Computed values

formula & symmetry & case & method & remark & work function [eV] \\
\hline
delta-Al3Ni2(11-20) surface & P-3m1 & slab thickness = 6.0 Å & r²SCAN & - & 4.8 \\
Ba8Pt3Pd2(110) surface & C2/m & slab thickness = 22.9 Å & r²SCAN & doubtful: the differences between the cells may be largely numerical noise or rounding & 2.2 \\
Ag5Cu & - & thin film exposing the (010) face, t_film ≈ 8 Å, surface ∥ parent {11-20}_hex, Au replacing the outermost Ag & HSE06 & - & 4.7 \\
La4AgIn & P4/mmm & (110) surface, 11.1 Å film & optB86b-vdW & - & 3.3 \\
Ti4AuZnC2(11-20) surface & P-6m2 & slab thickness = 7.6 Å & r²SCAN+SOC & - & 3.4 \\
Ir2BiO6 & P-31m & (11-20) surface, 5.3 Å film & PBEsol & not the ground state; doubtful & 5.6 \\
HfZr2MoC4(11-20) surface & R3m & slab thickness = 4.8 Å & BLYP & - & 3.0 \\
Ta2NbGa2(100) surface & P4/mbm & slab thickness = 10.3 Å & PBEsol & - & 4.5 \\
ScZr2Rh4Zn(11-20) surface & R-3m & slab thickness = 11.2 Å & HSE06 & - & 4.2 \\
TaMoN & P4/nmm & (110) surface, 4.3 Å film & HSE12s & - & 3.8 \\
Ba3Ag2Sn2 & - & (001) film, about 8 Å thick (on the ordered crystal's own axes), with In for the outermost Sn & rev-vdW-DF2 & - & 2.8 \\
Ti3RhPt2 & - & thin film exposing the (110) face, thickness ≈ 8 Å, indexed as {110} in the underlying tetragonal cell, Pd substituted for the outermost Pt & r²SCAN & doubtful & 4.2 \\